We ran r²SCAN+U on ZnVSiO₅ (P1̄) and found that its RMS atomic displacement (Zn, a axis, 298 K) is 0.066 Å, its u_rms(Zn) along b at 298 K is 0.089 Å, its rms vibrational amplitude of zinc in the c direction at 298 K is 0.128 Å, its RMS atomic displacement (V, a axis, 298 K) is 0.061 Å, its u_rms(V) along b at 298 K is 0.066 Å and its rms vibrational amplitude of vanadium in the c direction at 298 K is 0.067 Å.
When Zn2Ge3O8 (C2/m) is calculated with DFT-r2SCAN, the RMS atomic displacement (O, a axis, 298 K) is 0.075 Å, the u_rms(O) along b at 298 K is 0.072 Å and the rms vibrational amplitude of oxygen in the c direction at 298 K is 0.068 Å.
When RbZn(HSeO₃)₂Cl (P2/c) is calculated with DFT-r2SCAN, the RMS atomic displacement (H, a axis, 298 K) is 0.176 Å, the u_rms(H) along b at 298 K is 0.190 Å, the rms vibrational amplitude of hydrogen in the c direction at 298 K is 0.188 Å, the RMS atomic displacement (Se, a axis, 298 K) is 0.135 Å, the u_rms(Se) along b at 298 K is 0.136 Å and the rms vibrational amplitude of selenium in the c direction at 298 K is 0.101 Å.
When CaSeO₄ (Cmce) is calculated with DFT-r2SCAN, the RMS atomic displacement (O, a axis, 298 K) is 0.118 Å, the u_rms(O) along b at 298 K is 0.117 Å and the rms vibrational amplitude of oxygen in the c direction at 298 K is 0.097 Å.
When GaZrMoO6 (P42nm) is calculated with r²SCAN+U, the rms vibrational amplitude of oxygen in the c direction at 298 K is 0.071 Å and the rms thermal displacement of O atoms normal to the c axis at 298 K is 0.078 Å.
We ran DFT-r2SCAN on Cs₂PO₃F (Pnma) and found that its RMS atomic displacement (O, a axis, 298 K) is 0.205 Å, its u_rms(O) along b at 298 K is 0.158 Å, its rms vibrational amplitude of oxygen in the c direction at 298 K is 0.158 Å, its RMS atomic displacement (F, a axis, 298 K) is 0.125 Å, its u_rms(F) along b at 298 K is 0.267 Å and its rms vibrational amplitude of fluorine in the c direction at 298 K is 0.204 Å.
We ran r²SCAN+rVV10 on Ba₃TlBr (barium thallium bromide) (P2₁/m) and found that its RMS atomic displacement (Ba, a axis, 298 K) is 0.159 Å, its u_rms(Ba) along b at 298 K is 0.148 Å, its rms vibrational amplitude of barium in the c direction at 298 K is 0.156 Å, its RMS atomic displacement (Tl, a axis, 298 K) is 0.153 Å, its u_rms(Tl) along b at 298 K is 0.144 Å and its rms vibrational amplitude of thallium in the c direction at 298 K is 0.170 Å.
We ran DFT-r2SCAN on Ca₂CrN₃ (calcium chromium nitride) (P1̄) and found that its RMS atomic displacement (Ca, a axis, 298 K) is 0.097 Å, its u_rms(Ca) along b at 298 K is 0.079 Å, its rms vibrational amplitude of calcium in the c direction at 298 K is 0.081 Å, its RMS atomic displacement (Cr, a axis, 298 K) is 0.068 Å, its u_rms(Cr) along b at 298 K is 0.061 Å and its rms vibrational amplitude of chromium in the c direction at 298 K is 0.061 Å.